When Ca2PdCu3As4 (space group P-4m2) is calculated with DFT-r2SCAN, the interband contribution to ε_2 at 3 eV is 11 and the interband contribution to ε_2 at 5 eV is 7.3.

We ran DFT-r2SCAN on Ag5Mg3 (space group P4/mmm) and found that its occupation n_4d per Ag atom is 9.9 and its occupied Ag 4d band center relative to the Fermi level is -5.16 eV.

When AsCs2F8 (space group C2/m) is calculated with DFT-r2SCAN, the splitting between the top valence band and the next same-spin band is 0.14 eV and the energy separation between the spin-up and spin-down valence-band maxima is 0.39 eV.

When B2Rh5Sc2V (space group P4/mbm) is calculated with DFT-r2SCAN (remark: metallic, and in good metals electrons carry most of the heat), the K/G is 2.21, the speed of longitudinal sound waves is 6.33 km s⁻¹, the transverse acoustic velocity is 3.36 km s⁻¹, the mean sound velocity v_m is 3.76 km s⁻¹, the Θ_D is 473 K and the minimum lattice contribution to the thermal conductivity is 1.3 W/(m·K).

We ran DFT-r2SCAN on Au2Ba6Pt (space group P21/c) and found that its theoretical electronic band gap is 0.00 eV.

We ran r2SCAN+U on F6Li2V (space group P42/mnm) and found that its occupation n_3d per V atom is 2.7, its centre of gravity of the occupied V 3d states with respect to the top of the valence band is -4.01 eV, its occupation n_2p per F atom is 5.6 and its centre of gravity of the occupied F 2p states with respect to the top of the valence band is -3.97 eV.

We ran DFT-HSE06 on Cl4OReTl (space group C2/m) and found that its theoretical electronic band gap is 1.03 eV.

When KMnTe2 (space group I-4m2) is calculated with r2SCAN+rVV10, the V_zz(K) is -0.21 ×10²¹ V/m², the asymmetry parameter η of the K EFG tensor is 0.00, the K quadrupolar coupling constant C_Q (absolute value) is 0.313 MHz, the frequency of the uppermost K NQR line is 0.157 MHz, the V_zz(Mn) is 0.38 ×10²¹ V/m² and the asymmetry parameter η of the Mn EFG tensor is 0.00.

When Cu7Ni5 (space group C2/m) is calculated with DFT-r2SCAN, the enthalpy of formation is 0.05 eV/atom.

When Br5Cs2IU (space group I4mm) is calculated with DFT-HSE06, the magnitude of the largest U magnetic moment within atomic spheres is 1.94 μ_B.

We ran DFT-r2SCAN on Co3CuTi4 (space group Pmmm) and found that its mean atoms-in-molecules (AIM) charge on Ti is 1.31 e, its mean atoms-in-molecules (AIM) charge on Co is -1.34 e and its mean atoms-in-molecules (AIM) charge on Cu is -1.21 e.

We ran DFT-r2SCAN on B4MoY (space group Pbam) and found that its V_zz(Y) is -4.03 ×10²¹ V/m², its asymmetry parameter η of the Y EFG tensor is 0.53, its V_zz(Mo) is -2.86 ×10²¹ V/m², its asymmetry parameter η of the Mo EFG tensor is 0.39, its Mo quadrupolar coupling constant C_Q (absolute value) is 1.52 MHz and its frequency of the uppermost Mo NQR line is 0.444 MHz.